According to B3LYP-D4/C-PCM with no outer waters, Au(CH$_{2}$N$_{5}$)$_{2}$⁻ (aq) (linear, singlet, ligand bound by 2 ring N; ligand, in any protonation state: 5-aminotetrazolate) has a largest harmonic vibrational wave number ν̃ of 3653 cm-1.
At the B3LYP-D4/C-PCM with no outer waters level, aqueous [Cu(C2H3O2)3(H2O)2]⁻ (square pyramidal, doublet, ligand bound by 3 carboxyl O; ligand, in any protonation state: acetate) shows a largest harmonic vibrational wave number ν̃ of 3812 cm-1.
According to B3LYP-D4/C-PCM with no outer waters, Ag(C$_{2}$H$_{4}$NO$_{2}$)(OH)⁻ (aq) (linear, singlet, ligand bound by 1 amine N; ligand, in any protonation state: glycinate) has a largest harmonic vibrational wave number ν̃ of 3800 cm-1.
At the B3LYP-D4/C-PCM with no outer waters level, [Au(C$_{2}$H$_{3}$N$_{3}$)$_{2}$(H$_{2}$O)$_{2}$]³⁺ dissolved in water (square planar, singlet, ligand bound by 2 ring N, protonated at ring N ×2; ligand, in any protonation state: 1,2,4-triazole) shows a largest harmonic vibrational wave number ν̃ of 3704 cm-1.